Computed values

According to SevenNet-0 (machine-learned potential), CaSnS2 (R-3m) has an arithmetic mean of the Voigt and Reuss shear moduli of 24.72 GPa, a modulus of elasticity (Hill average) of 63.98 GPa, a C11 of 84.94 GPa, a C12 of 33.49 GPa, a C13 of 38.60 GPa and a C33 of 74.89 GPa.
At the LDA level, scacchite (manganous chloride) (remark: not the ground state) shows an arithmetic mean of the Voigt and Reuss shear moduli of 14.23 GPa, a modulus of elasticity (Hill average) of 37.16 GPa, a C11 of 75.81 GPa, a C12 of 27.33 GPa, a C13 of 16.82 GPa and a C33 of 36.10 GPa.
According to PET-MAD-S 1.6 (machine-learned potential), aluminium arsenide (AlAs) has an arithmetic mean of the Voigt and Reuss shear moduli of 40.00 GPa, a modulus of elasticity (Hill average) of 100.4 GPa, a C11 of 103.9 GPa, a C12 of 50.26 GPa, a C44 of 52.32 GPa and an isotropic Poisson ratio (VRH) of 0.255. When it is measured, the shear modulus is 42.4 GPa, the Young's modulus is 116 GPa, the C11 is 119.9 GPa (zincblende), the C12 is 57.5 GPa (zincblende), the C44 is 59.9 GPa (zinc blende, 77 K) and the Poisson's ratio is 0.27.
At the PBEsol level, magnesium tin nitride (MgSnN2) (P3m1) (remark: doubtful) shows an arithmetic mean of the Voigt and Reuss shear moduli of 56.57 GPa, a modulus of elasticity (Hill average) of 147.1 GPa, a C11 of 214.7 GPa, a C12 of 95.90 GPa, a C13 of 71.43 GPa and a C33 of 200.3 GPa.
According to PET-OMAD-S (machine-learned potential), Hf2N2S (P63/mmc) has an arithmetic mean of the Voigt and Reuss shear moduli of 75.96 GPa, a modulus of elasticity (Hill average) of 199.1 GPa, a C11 of 295.1 GPa, a C12 of 164.8 GPa, a C13 of 99.54 GPa and a C33 of 270.2 GPa.
At the MACE-MPA-0 (machine-learned potential) level, Sr2RuSnO6 (P4/mmm) shows an arithmetic mean of the Voigt and Reuss shear moduli of 69.66 GPa, a modulus of elasticity (Hill average) of 181.1 GPa, a C11 of 237.6 GPa, a C12 of 113.3 GPa, a C13 of 99.60 GPa and a C33 of 256.5 GPa.
At the optB88-vdW level, InGa2SbAs2 (P3m1) shows an arithmetic mean of the Voigt and Reuss shear moduli of 27.98 GPa, a modulus of elasticity (Hill average) of 70.90 GPa, a C11 of 91.60 GPa, a C12 of 32.78 GPa, a C13 of 25.87 GPa and a C33 of 104.1 GPa.
At the PBEsol level, zincblende magnesium selenide shows an arithmetic mean of the Voigt and Reuss shear moduli of 15.08 GPa, a modulus of elasticity (Hill average) of 40.94 GPa, a C11 of 59.11 GPa, a C12 of 42.43 GPa and a C44 of 22.40 GPa.
According to PET-OMat-S (machine-learned potential), MnFeP (P4/nmm) has an arithmetic mean of the Voigt and Reuss shear moduli of 89.81 GPa, a modulus of elasticity (Hill average) of 226.2 GPa, a C11 of 288.4 GPa, a C12 of 68.77 GPa, a C13 of 106.4 GPa and a C33 of 271.0 GPa.
At the SevenNet-l3i5 (machine-learned potential) level, YSi2TaO8 (I-4m2) shows an arithmetic mean of the Voigt and Reuss shear moduli of 89.62 GPa, a modulus of elasticity (Hill average) of 234.9 GPa, a C11 of 378.9 GPa, a C12 of 69.06 GPa, a C13 of 133.2 GPa and a C33 of 453.9 GPa.
According to PBE, SnGe7 (P3m1) has an arithmetic mean of the Voigt and Reuss shear moduli of 37.28 GPa, a modulus of elasticity (Hill average) of 91.06 GPa, a C11 of 106.5 GPa, a C12 of 33.03 GPa, a C13 of 21.71 GPa and a C33 of 124.2 GPa.
According to PET-OMAD-S (machine-learned potential), GePb2C2 (R3m) has an arithmetic mean of the Voigt and Reuss shear moduli of 23.87 GPa, a modulus of elasticity (Hill average) of 64.32 GPa, a C11 of 166.3 GPa, a C12 of 53.69 GPa, a C13 of 22.91 GPa and a C33 of 116.8 GPa.
According to Stillinger-Weber (force field), Cd4SSeTe2 (Pm) has an arithmetic mean of the Voigt and Reuss shear moduli of 25.26 GPa and a modulus of elasticity (Hill average) of 64.50 GPa.
At the rigid-ion Morse (force field) level, MnZnTiO4 (Imma) shows an arithmetic mean of the Voigt and Reuss shear moduli of 68.85 GPa and a modulus of elasticity (Hill average) of 177.8 GPa.
At the MACE-MPA-0 (machine-learned potential) level, Rb4ZrSe4 (P-43m) (on the lattice of Rb4TiSe4) shows an arithmetic mean of the Voigt and Reuss shear moduli of 7.39 GPa, a modulus of elasticity (Hill average) of 19.53 GPa, a C11 of 34.52 GPa, a C12 of 10.12 GPa and a C44 of 5.22 GPa.
At the PBEsol+D3(BJ) level, wurtzite mercury(II) telluride (P63mc) shows an arithmetic mean of the Voigt and Reuss shear moduli of 10.63 GPa, a modulus of elasticity (Hill average) of 29.84 GPa, a C11 of 66.92 GPa, a C33 of 79.86 GPa, a C44 of 9.12 GPa and a v_t (polycrystal) of 1.148 km s⁻¹. Experiment gives HgTe (F-43m) a shear modulus of 14.6 GPa (290 K, Hill average from single-crystal stiffnesses) and a Young's modulus of 39.4 GPa (290 K, Hill average from single-crystal stiffnesses).
At the MACE-MPA-0 (machine-learned potential) level, Cu2ReMoO6 (R-3) shows an arithmetic mean of the Voigt and Reuss shear moduli of 46.67 GPa, a modulus of elasticity (Hill average) of 128.0 GPa, a C11 of 240.3 GPa, a C12 of 148.8 GPa, a C13 of 132.3 GPa and a C33 of 200.9 GPa.
At the PET-OMat-S (machine-learned potential) level, Al2AsSb (Cm) shows an arithmetic mean of the Voigt and Reuss shear moduli of 32.65 GPa and a modulus of elasticity (Hill average) of 82.10 GPa.
According to EAM (force field), Co2AgPd (P2/m) has an arithmetic mean of the Voigt and Reuss shear moduli of 57.09 GPa, a modulus of elasticity (Hill average) of 154.7 GPa, an isotropic Poisson ratio (VRH) of 0.355, a speed of sound (longitudinal, polycrystalline) of 5.026 km s⁻¹, a v_t (polycrystal) of 2.383 km s⁻¹ and a Debye characteristic temperature from elastic data of 333.5 K.
At the PBE level, half-Heusler LuNiBi (remark: doubtful) shows an arithmetic mean of the Voigt and Reuss shear moduli of 46.14 GPa, a modulus of elasticity (Hill average) of 116.7 GPa, a C11 of 157.4 GPa, a C12 of 45.38 GPa, a C44 of 40.52 GPa and an isotropic Poisson ratio (VRH) of 0.265.
At the EAM (force field) level, CoNiCu (C2) shows an arithmetic mean of the Voigt and Reuss shear moduli of 71.24 GPa, a modulus of elasticity (Hill average) of 186.4 GPa, an isotropic Poisson ratio (VRH) of 0.308, a speed of sound (longitudinal, polycrystalline) of 5.371 km s⁻¹, a v_t (polycrystal) of 2.828 km s⁻¹ and a Debye characteristic temperature from elastic data of 420.1 K.
At the PBE level, zinc-blende ZnS (F-43m) shows an arithmetic mean of the Voigt and Reuss shear moduli of 33.25 GPa, a modulus of elasticity (Hill average) of 86.14 GPa, a C11 of 97.35 GPa, a C12 of 56.45 GPa and a C44 of 46.06 GPa. As measured, ZnS (F-43m) has a shear modulus of 31.2 GPa (β), a Young's modulus of 74.5 GPa (Cleartran grade), a C11 of 104.62 GPa (β, single crystal), a C12 of 64.8 GPa (cubic (-43m), single crystal) and a C44 of 44.3 GPa (zincblende, single crystal, 298 K).
According to PET-OMat-S (machine-learned potential), TaWCN (P3m1) has an arithmetic mean of the Voigt and Reuss shear moduli of 228.1 GPa, a modulus of elasticity (Hill average) of 562.7 GPa, a C11 of 659.3 GPa, a C12 of 209.2 GPa, a C13 of 163.4 GPa and a C33 of 779.7 GPa.
According to GFN1-xTB (tight binding), 2H-SiGe has an arithmetic mean of the Voigt and Reuss shear moduli of 38.04 GPa, a modulus of elasticity (Hill average) of 97.73 GPa, an energy difference ΔE with respect to the Pm phase of 12.89 meV/atom, an isotropic Poisson ratio (VRH) of 0.285 and a Vickers hardness (empirical model) of 5.744 GPa.